Simulation summary

## Lu0.25Y0.75NiO3 (Pnma), random alloy
r2SCAN+U results
mean atomic volume: 10.5 Å³ per atom

## BiSnBS4 (P21), zirconium dopant on a bismuth site
DD-RSH-CAM results
ε(2-/3-) − Ev: 2.20 eV
Ec − ε(2-/3-): 0.03 eV